Calculated properties

Crystal & Space group & Functional & ΔH_f [eV per atom] & measured \\
\hline
Ga₄SeSTe₄ & P1 & DFT-r2SCAN & -0.51 & - \\
AlAs & P42/mnm & DFT-PBEsol & -0.37 & AlAs (F-43m): formation enthalpy = -27.8 kcal/mol (298 K) \\